Computed values

Compound & Case & Functional & Remark & Result \\
\hline
gas-phase reaction CoBr2 + SiH4 → CoHBr + SiH3Br & - & ωB97M-V//PBE0-D3(BJ) & not checked against measurements & reaction enthalpy at 298 K 85.6 kJ/mol; Gibbs energy of reaction at 298 K and 1 bar 79 kJ/mol; Gibbs energy of reaction at 500 K and 1 bar 72 kJ/mol; Gibbs energy of reaction at 700 K and 1 bar 65 kJ/mol \\
gas-phase reaction AlMe2(iPr) → AlHMe2 + propene & - & ωB97M(2)//PBE0-D3(BJ) & not checked against measurements & reaction enthalpy at 298 K 99.3 kJ/mol \\
the gas-phase reaction BCl2(OtBu) → BCl2(OH) + Me2C=CH2 & - & PBE0-D3(BJ) & not checked against measurements & reaction enthalpy at 298 K 63.9 kJ/mol; reaction entropy at 298 K and 1 bar 182 J/(mol K) \\
the gas-phase reaction SiCl3N(CH3)2 → CH3NCH2 + SiHCl3 & - & r2SCAN+rVV10//PBE0-D3(BJ) & not checked against measurements & reaction enthalpy at 298 K 172.5 kJ/mol \\
gas-phase reaction Hdmap → CH3N(CH2)CH3 + CH3CHOH & Hdmap: 1-dimethylamino-2-propanol & PBE0-D3(BJ) & not checked against measurements & reaction enthalpy at 298 K 313.7 kJ/mol; reaction entropy at 298 K and 1 bar 209 J/(mol K) \\
gas-phase reaction NbCl4 → NbCl3 + Cl & - & rev-vdW-DF2//PBE0-D3(BJ) & not checked against measurements & reaction enthalpy at 298 K 423.3 kJ/mol \\
gas-phase silylation Ru(Me-amd)2(CO)2 + Si2H6 → Ru(Me-amd)(SiH3)(CO)2 + SiH3N(C(CH3)(NCH3))(CH3) & Me-amd: N,N'-dimethylacetamidinate & r2SCAN-D4//ωB97X-D3(BJ) (ωB97X-V for some structures) & not checked against measurements & reaction enthalpy at 298 K -38.6 kJ/mol \\
gas-phase reaction TiCp2HMe → TiCp2 + CH4 & - & ωB97M(2)//PBE0-D3(BJ) & not checked against measurements & reaction enthalpy at 298 K 10.4 kJ/mol \\
gas-phase proton-transfer reaction ScBr₃ + HCl → ScBr₂Cl + HBr & - & ωB97M-V//ωB97X-D3(BJ) & this method missed its lab check on transition metals' reaction enthalpies & reaction enthalpy at 298 K -0.3 kJ/mol; Gibbs energy of reaction at 100 °C and 1 bar -4.7 kJ/mol; Gibbs energy of reaction at 200 °C and 1 bar -6.0 kJ/mol; Gibbs energy of reaction at 300 °C and 1 bar -7.4 kJ/mol; Gibbs energy of reaction at 400 °C and 1 bar -8.7 kJ/mol \\
gas-phase oxidative addition of N₂H₄ to RhCl(PF₃) to form Rh(NH₂)₂Cl(PF₃) & - & CCSD(T)//ωB97X-D3(BJ) & the same calculation in ωB97M-V missed its lab check on transition metals' reaction enthalpies; the path may end in a higher isomer of the product & reaction enthalpy at 298 K -224.1 kJ/mol \\
oxidative addition reaction Ru(dmbd)(CO)₂ + SiH₂Cl₂ → Ru(SiH₂Cl)(dmbd)Cl(CO)₂ in the gas phase & dmbd: 2,3-dimethylbutadiene & PW6B95-D3(BJ)//ωB97X-D3(BJ) & the same calculation in ωB97M-V missed its lab check on transition metals' reaction enthalpies & reaction enthalpy at 298 K -62.5 kJ/mol \\
the gas-phase oxidative addition Ir(acac)(cod) + H2O → IrH(acac)(cod)(OH) & acac: acetylacetonate, cod: 1,5-cyclooctadiene & PW6B95-D3(BJ)//ωB97X-D3(BJ) & the same calculation in ωB97M-V missed its lab check on transition metals' reaction enthalpies & reaction enthalpy at 298 K 49.8 kJ/mol \\